HISS predicts that interstitial O near SiO2 on Si-strained Si0.75Ge0.25(001) (1.7 Å deep in Si0.75Ge0.25 from interface 1, bonded to 3 Si in the +2 charge state and to 2 Si in the 0 state) (remark: one site in one model; one charge is only metastable; the same calculation in HSE06 missed its lab check) has a trap energy E_T − E_V for the +2/0 transition, with respect to the Si0.75Ge0.25 valence band of -0.44 eV.